Simulation summary

W(NtBu)2(NMe2)2 adsorbed on amorphous SiO2 with 4.1 OH per nm², coverage 0.34 per nm², intact by r2SCAN+rVV10 (remark: one small patch, and a learned potential made the glass; the surface is metastable, as it has a lower form) -> shortest O-H···N hydrogen bond length, from surface H to acceptor N 1.82 angstrom, largest-magnitude change in W-N bond length on adsorption (signed) 0.032 angstrom, largest-magnitude change in C-N bond length on adsorption (signed) 0.023 angstrom